First-principles data

formula & system & method & result \\
\hline
4H-SiC & Be on the C site, 4H polytype, charge +3, spin 1/2, on the quasi-cubic site of C, about C1 symmetry, nucleus: C with 4 Si at 1.85 to 1.89 Å, 1.85 Å from the atom with the most spin & DD-PBE0 on HSE06 geometries & ¹³C Fermi contact term a 18.1 MHz; b(¹³C) (where A∥ = a + 2b) 4.04 MHz; Voronoi atomic spin population ρ 0.042 electrons \\
diamond (C) & substitutional Li impurity, charge 0, spin 3/2, about C3v symmetry, nucleus: C with 4 C at 1.49 to 1.55 Å, 4.16 Å from the atom with the most spin, mean of 3 alike & HSE06 & ¹³C Fermi contact term a -4.58 MHz; b(¹³C) (where A∥ = a + 2b) 0.83 MHz; Voronoi atomic spin population ρ 0.004 electrons; s-orbital spin population in the atom's PAW sphere -0.002 electrons; l = 1 component of the spin population in the atom's PAW sphere -0.003 electrons \\